First-principles data

Br3 Cl1 Sb4 Sn8 in R-3m by LDA → theoretical band gap 0.0 eV
Hf1 Se1 Te1, 2D slab by PBEsol → theoretical band gap 0.0 eV
Hf1 Se2 Te2 Zr1, 2D slab by HSE06 (remark: doubtful: the step to a band edge, which was taken from another method's bands, may not hold here) → theoretical band gap 0.0 eV
Mo1 Nb1 Re1 S6 in Cm, 2D slab, 3 layers by LDA (remark: doubtful) → electron affinity 4.8 eV
MoSeTe in Pm by rev-vdW-DF2 → density of states within about 0.4 eV of the Fermi level 0.357 states/eV per atom
delafossite PdCoO₂, phosphorus on the oxygen site (PO), 1 in 14 by PBE → lattice constant a 2.888 Å, lattice constant c 18.16 Å, mean distance from the doped site to its 4 nearest neighbours 2.088 Å, change in volume per atom 3.678 %
Ge2 Mo1 Si4 W2 in Imm2, neutral germanium monovacancy (VGe), 27-atom cell by TPSS → density of states within about 0.4 eV of the Fermi level 0.358 states/eV per atom
Sc1 Si2 V1 (100) in Pmn2₁, 5.4 Å film by optB88-vdW → work function 4.1 eV
InAlZnO4 in R3m, (11-20) surface, 8.2 Å film by PET-OMat-S (machine-learned potential) → surface energy 1.0 J/m²
Cu6 Ni1 (100) in C2/m, 12.6 Å film by PBE → work function 4.6 eV
N3 Nb2 Ta1 in Cm, sulfur on the nitrogen site (SN) (next to 3 Nb and 3 Ta), 1 in 18 by MACE-MPA-0 (machine-learned potential) → substitution energy 2.4 eV
2H-SnS2 in P-3m1 by r2SCAN+rVV10 → volume 23 Å³ per atom
Br2 Cs3 I2 Rb1 in R-3m, selenium on the iodine site (SeI), 1 in 8 by PBEsol → net spin moment of the cell 1 μB
double perovskite Ba2LiReO6 in Fm-3m by PBE → lattice constant a 8.192 Å, density 6.813 g/cm³, mean distance to the nearest neighbour 2.134 Å, mean distance from Ba to its 12 nearest neighbours 2.900 Å [measured: a = 8.118 Å (cubic ordered perovskite)]
S3 Si1 Zn1 (010) in Cc, 16.7 Å film by PBE → electron affinity 4.2 eV
C1 Hf5 N5 Zr1 in Cm by PET-MAD-S 1.6 (machine-learned potential) → volume 12 Å³ per atom
Ge2Si3 in Cm by PBEsol → lattice constant a 12.97 Å, lattice constant b 3.914 Å, lattice constant c 9.579 Å
Hf3As2S3 in P-62m by PBE → density of states within about 0.4 eV of the Fermi level 0.179 states/eV per atom
ordered Hf₀.₅Ti₀.₅O₂ in Pc, neutral oxygen monovacancy (VO) (next to 2 Hf and 2 Ti), 24-atom cell by r²SCAN (remark: doubtful: a label or description may not fit the structure that was computed) → mean outward shift of the defect site's first shell of neighbours 0.023 Å, largest shift of a host atom 0.501 Å
Mg4H2O5 in P-3m1 by SevenNet-0+D3(BJ) (machine-learned potential) → formation energy -2.4 eV per atom
corundum-type indium(III) oxide (10-11), 4.6 Å film by PBE → surface energy 1.0 J/m²
Ba1 O6 Sn1 Zr2 in Pmm2 by HSE06@PBE → theoretical widest gap near the Fermi level 4.155 eV, theoretical gap between filled and empty levels 4.155 eV
Ag1 Ni2 Sn1 in R-3m, copper on the silver site (CuAg), under +1.6% of biaxial strain in the (111) plane, 12.5% Cu by PBE → lattice constant a 4.449 Å, lattice constant c 10.55 Å, mean distance from the doped site to its 8 nearest neighbours 2.566 Å, change in volume per atom -0.545 %
Be2 Ga1 Ti3 (10-10) in P-3m1, 11.0 Å film by PBE → density of states within about 0.2 eV of the Fermi level 1.051 states/eV per atom